Calculated properties

* surface dissociation step SiFCH3* + * → SiCH3* + F* on Co/Si-terminated CoSi2(110): rev-vdW-DF2 (remark: not checked against measurements) reaction energy relative to isolated adsorbed species, without coadsorbate interactions -0.19 eV
* amorphous GeS<sub>2</sub> network, reaction S-S + HCl → S-Cl + H-S of one molecule with one S-S bond, at one 2.06 Å bond picked as typical, with the attacked S bonded to 1 S and 1 Ge, and the leaving S to 1 S and 1 Ge at an angle of 94° to the bond: rev-vdW-DF2 on r2SCAN+rVV10 geometries (remark: the same calculation in r2SCAN+rVV10 missed its lab check on reaction energies; a learned potential made the glass) reaction energy relative to the gas-phase molecule and the pristine glass (negative = exothermic) 0.24 eV
* the reaction CH2C(O)CHC(CH)O* → CHC(O)CHC(CH)O* + H* on Ir(100): r2SCAN+rVV10//rev-vdW-DF2 (remark: not checked against measurements) reaction energy relative to isolated adsorbed species, without coadsorbate interactions -0.15 eV
* reaction cyclo[C(CH3)CH2CH2CHCH]* → MeCpH* + H* on Si-terminated HfSi(210) (axes b < c < a), MeCpH: 1-methylcyclopentadiene: rev-vdW-DF2 (remark: not checked against measurements) reaction energy relative to isolated adsorbed species, without coadsorbate interactions 0.00 eV
* SiF<sub>2</sub>CH<sub>3</sub>* → CH<sub>3</sub>* + SiF<sub>2</sub>* on the Si/Ti-terminated C54-TiSi<sub>2</sub>(131) surface, indexed with a < b < c: rev-vdW-DF2 (remark: not checked against measurements) reaction energy relative to isolated adsorbed species, without coadsorbate interactions 0.23 eV
* amorphous Y<sub>2</sub>O<sub>3</sub> network, reaction Y-O + HCl → Y-Cl + H-O of one molecule with one Y-O bond, at one 2.27 Å bond picked for a low product, with the attacked Y bonded to 7 O, and the leaving O to 4 Y at angles of 93°, 123° and 133° to the bond: r2SCAN on r2SCAN+rVV10 geometries (remark: the same calculation in r2SCAN+rVV10 missed its lab check on reaction energies; a learned potential made the glass; other bonds change too; the search is unsure in glasses with a metal; the molecule falls apart with no barrier; the attacked bond doesn't fully break; includes a lasting rearrangement of the glass; includes a settling of the glass itself) reaction energy relative to the gas-phase molecule and the pristine glass (negative = exothermic) -1.93 eV
* amorphous SiO<sub>2</sub> containing one OH for every six silicon atoms (simulated as Si<sub>36</sub>O<sub>75</sub>H<sub>6</sub>), reaction Si-O + H2S → Si-SH + H-O of one molecule with one Si-O bond, lowest found in a search over such bonds: rev-vdW-DF2 on r2SCAN+rVV10 geometries (remark: the same calculation in r2SCAN+rVV10 missed its lab check on reaction energies; the glass is a bond-switching model) reaction energy relative to the gas-phase molecule and the pristine glass (negative = exothermic) 0.04 eV
* the reaction SiHCl3* → SiHCl2* + Cl* on Si-terminated tetragonal WSi2(112) precovered with 4.0 N(CH3)2 per nm², 1.24 nm² cell: r2SCAN+rVV10//rev-vdW-DF2 (remark: not checked against measurements) reaction energy relative to isolated adsorbed species, without coadsorbate interactions -0.78 eV
* uncovered Cu(111) surface, reaction NMe2* → MeN=CH2* + H* (ligand's decomposition on a metal; following HNMe2 → NMe2* + H), 0.88 nm² cell: r2SCAN+rVV10 (remark: not checked against measurements) reaction energy 0.17 eV
* Ta(CH<sub>3</sub>)<sub>2</sub>(NH)Cl* → Ta(CH<sub>3</sub>)(NH)Cl* + CH<sub>3</sub>* on TaN(10-11) (ε phase, N-term.): rev-vdW-DF2 (remark: this method puts whole depositions too far uphill) reaction energy relative to isolated adsorbed species, without coadsorbate interactions -0.59 eV
* reaction CH<sub>2</sub>CHCH<sub>2</sub>* + O* → CH<sub>2</sub>CHCH* + OH* on the Rh(100) surface: optB88-vdW//rev-vdW-DF2 (remark: not checked against measurements) reaction energy relative to isolated adsorbed species, without coadsorbate interactions -0.11 eV
* the reaction CCHCC* → CHCC* + C* on Al/Cu-terminated θ-CuAl2(101): rev-vdW-DF2 (remark: not checked against measurements; the surface itself rearranges) reaction energy relative to isolated adsorbed species, without coadsorbate interactions -0.06 eV